Computed values

PET-OMat-S (machine-learned potential) predicts that Ti2Co2Pd [P4/mbm] has a formation energy per atom of -0.42 eV/atom.
HSE06 hybrid DFT gives Ga2AuIrLa [P4/nmm, No. 129] (remark: doubtful: it includes the strain energy of another functional's geometry) a formation energy per atom of -0.78 eV/atom.
HSE06 hybrid DFT predicts that SnNi2S4 [Fd-3m, No. 227] has a formation energy per atom of -0.23 eV/atom.
r²SCAN+SOC gives PdAu4Ag3 [I4/mmm] (remark: doubtful: it includes the strain energy of another functional's geometry) a formation energy per atom of -0.10 eV/atom.
r²SCAN+rVV10 predicts that LuY6LaSi8 [Cm, No. 8] (remark: doubtful: it includes the strain energy of another functional's geometry) has a formation energy per atom of -0.88 eV/atom.
vdW-DF-cx predicts that Sn2MnO2Cl2 [C2/m, No. 12] (remark: not the ground state; doubtful: it includes the strain energy of another functional's geometry) has a formation energy per atom of -1.35 eV/atom.
MACE-MPA-0 (machine-learned potential) predicts that Al4CuCo2 [I4/mmm, No. 139] has a formation energy per atom of -0.10 eV/atom.
MACE-MPA-0 (machine-learned potential) predicts that Ni4TiZr2Ge4 [Immm, No. 71] has a formation energy per atom of -0.66 eV/atom.
HSE06 hybrid DFT predicts that AlZn2PdY4 [R-3m, No. 166] (remark: doubtful: it includes the strain energy of another functional's geometry) has a formation energy per atom of -0.58 eV/atom.
DFT-LDA gives CuCa4 [P-42_1c, No. 114] (remark: doubtful: it includes the strain energy of another functional's geometry) a formation energy per atom of 0.06 eV/atom.
DFT-LDA gives AlGaBAs3 [Imm2, No. 44] (remark: doubtful: it includes the strain energy of another functional's geometry) a formation energy per atom of -0.09 eV/atom.
HSE06 hybrid DFT predicts that SnInBaH [P3m1, No. 156] has a formation energy per atom of -0.54 eV/atom.
OFR2 predicts that Al3Fe6Zr2Hf [Immm, No. 71] (remark: doubtful: it includes the strain energy of another functional's geometry) has a formation energy per atom of -0.32 eV/atom.
DFT-LDA predicts that CsPbSe3 [P-1] (remark: doubtful: it includes the strain energy of another functional's geometry) has a formation energy per atom of -0.49 eV/atom.
MACE-MPA-0 (machine-learned potential) gives Ge5SiC [Imm2, No. 44] a formation energy per atom of 0.29 eV/atom.
r2SCAN meta-GGA gives AgScBaS2Se [Cmcm, No. 63] a formation energy per atom of -1.71 eV/atom.